formula  symmetry  case  functional  remark  result
NaHgPS<sub>4</sub>  I-4, tetragonal  -  PET-OMat-S (machine-learned potential)  without LO-TO splitting  highest optical phonon frequency at Γ 515 1/cm
Zr<sub>3</sub>AlC<sub>2</sub> MAX phase  P6<sub>3</sub>/mmc, hexagonal  In replacing Zr (6-fold site), on 1 of 18 sublattice sites  r2SCAN-L  doubtful: it includes the strain energy of another functional's geometry  energy of substitution 5.22 eV
MgGaAlS<sub>3</sub>Se  P1, triclinic  -  WC  -  directionally averaged hole effective mass (harmonic mean) 1.283 m_0
ordered W<sub>0.5</sub>Mo<sub>0.5</sub>Pt<sub>2</sub>  P4/mmm, tetragonal  -  HSE06 hybrid DFT  -  calculated E<sub>gap</sub> 0.00 eV
Ti<sub>2</sub>TaW<sub>3</sub>N<sub>6</sub>  Pmm2, orthorhombic  neutral Ta-on-W antisite defect (site 2 of 2), 24-atom supercell, referenced to the pure elements  SCAN+rVV10  doubtful: it includes the strain energy of another functional's geometry  ΔE<sub>f</sub> -2.04 eV
dinickel germanide  P6<sub>3</sub>/mmc, hexagonal  Pd replacing Ni (11-fold site), on 1 of 24 sublattice sites  HSE06 hybrid DFT  -  N(E) within ~0.4 eV of E<sub>F</sub> 0.396 states/eV per atom
KH<sub>2</sub>MnPO<sub>5</sub>  Pmn2<sub>1</sub>, orthorhombic  (100) facet, slab thickness = 11.3 Å  mTASK  not the ground state  VBM depth below vacuum 4.43 eV
Sc<sub>5</sub>SeS<sub>5</sub>  P-1, triclinic  (010) facet, slab thickness = 5.5 Å  HSE06 hybrid DFT  -  work function Φ 3.27 eV
Ga<sub>6</sub>Al<sub>2</sub>N<sub>5</sub>As<sub>3</sub>  P1, triclinic  neutral Ga-on-As antisite defect (site 2 of 3), 32 atoms per supercell  GGA-PBEsol  doubtful: it relaxed to a cell whose proportions differ from the given one's by over 8%  N(E) within ~0.4 eV of E<sub>F</sub> 0.117 states/eV per atom
inverse Heusler Fe<sub>2</sub>CoAl  -  -  EAM (force field)  without LO-TO splitting  highest optical phonon frequency at Γ 334 1/cm
Fe<sub>6</sub>AlGe  P-6m2, hexagonal  Ru replacing Fe (site 1 of 2), on 1 of 18 sublattice sites  r2SCAN meta-GGA  -  a 5.205 Å; c lattice constant 4.241 Å; ⟨d⟩ from the doped site to its 12 NNs 2.614 Å; relative change in volume per atom 0.846 %
MnGa<sub>2</sub>S<sub>2</sub>Se<sub>2</sub>  P1, triclinic  In replacing Ga (site 2 of 2), on 1 of 10 sublattice sites  r2SCAN meta-GGA  -  a 5.596 Å; unit-cell parameter b 5.628 Å; c lattice constant 6.578 Å; ⟨d⟩ from the doped site to its 4 NNs 2.530 Å; relative change in volume per atom 1.579 %
Mn4Al3Ga9  P2/m  -  r2SCAN meta-GGA  doubtful: it includes the strain energy of another functional's geometry  heat of formation -0.10 eV/atom
Ti<sub>4</sub>Pt<sub>3</sub>NiGe<sub>4</sub>  Amm2, orthorhombic  Sb replacing Ge (next to 4 Pt), on 1 of 8 sublattice sites  SOGGA11  doubtful: it includes the strain energy of another functional's geometry  energy of substitution 0.83 eV
ordered Ga<sub>0.25</sub>Al<sub>0.75</sub>P<sub>0.5</sub>As<sub>0.5</sub>  P3m1, trigonal  neutral Al monovacancy (next to 1 As and 3 P), 32 atoms per supercell  DSH  -  calculated widest gap in the density of states around E<sub>F</sub> 1.566 eV; calculated electronic gap between occupied and empty levels 0.000 eV
Mg<sub>6</sub>Si<sub>2</sub>SO  C2/m, monoclinic  -  r2SCAN meta-GGA  doubtful: the gap is so narrow that the bands may be inverted  electron band mass 0.41 m_0